Calculated properties

Calculations on orthorhombic Co2F2O3Te [Pnma] with HSE06 yield an ion-clamped dielectric constant of 3.47, a refractive index of 1.86, a double refraction of 0.106, a R (below Eg) of 0.091 and an αel of 10.9 Å³ per formula unit. As measured, Al2CaO8Si2 (P21) has a refractive index of 1.578 (svyatoslavite, at 589 nm, middle principal value). As measured, Al2CaO8Si2 (anorthite, P-1) has a size of the birefringence of 0.013 (at 589 nm, approximate value). Calculations on pseudo-orthorhombic Al2CaO8Si2 with HSE06 yield an ion-clamped dielectric constant of 2.42, a refractive index of 1.56, a double refraction of 0.032, a R (below Eg) of 0.047 and an αel of 13.2 Å³ per formula unit. Calculations on tetragonal Ag2CaF8 [I422] with HSE06 yield an ion-clamped dielectric constant of 2.58, a refractive index of 1.61, a double refraction of 0.071, a R (below Eg) of 0.054 and an αel of 13.2 Å³ per formula unit. Calculations on rhombohedral O6Sr3W [R-3] with r²SCAN yield an ion-clamped dielectric constant of 3.62, an ionic dielectric constant of 9.33, a refractive index of 1.90, a double refraction of 0.038, a R (below Eg) of 0.097 and an αel of 17.8 Å³ per formula unit.